4H-SiC in P63mc, C on Si's site next to vanadium (V, which isn't a vacancy) on Si's site, 4H polytype, charge -1, spin 1, on the quasi-cubic site of Si and the quasi-cubic site of Si, about C1 symmetry, nucleus: Si with 4 C at 1.85 to 1.90 Å, 3.03 Å from the atom with the most spin / HSE06 / Voronoi spin population of the atom: 0.007 electrons / site-projected net spin of s character (PAW sphere): 0.004 electrons / local p-channel spin population (PAW-sphere projection): 0.003 electrons / integrated d spin density inside the atomic PAW sphere: 0.001 electrons
beta-Si3N4 in No. 176, complex of a titanium substitutional on silicon and a magnesium substitutional on silicon, charge -1, spin 1/2, about C1 symmetry, nucleus: Si with 4 N at 1.73 to 1.74 Å, 3.33 Å from the atom with the most spin / HSE06 / Voronoi spin population of the atom: 0.000 electrons / integrated d spin density inside the atomic PAW sphere: 0.001 electrons
cubic Y2O3 in Ia-3, Ge on Y's site next to interstitial O, charge 0, spin 1/2, on the Y site with 6 O at a mean 2.28 Å, about C1 symmetry, nucleus: Y with 7 O at 2.17 to 3.03 Å, 2.17 Å from the atom with the most spin / DD-PBE0 on HSE06 geometries (remark: this charge is never the stable one) / Voronoi spin population of the atom: -0.010 electrons
HfZrO4 (hafnium zirconium oxide) in No. 7, complex of a tantalum substitutional on hafnium and an aluminum substitutional on zirconium, polar orthorhombic phase, Hf and Zr in alternate (001) planes, charge -1, spin 1/2, about C1 symmetry, nucleus: Ta with 7 O at 2.01 to 2.29 Å, part of the defect and with the most spin / HSE06 / Voronoi spin population of the atom: 0.686 electrons / site-projected net spin of s character (PAW sphere): 0.078 electrons / local p-channel spin population (PAW-sphere projection): 0.002 electrons / integrated d spin density inside the atomic PAW sphere: 0.672 electrons / N_f↑ − N_f↓ in the atom's PAW sphere: 0.001 electrons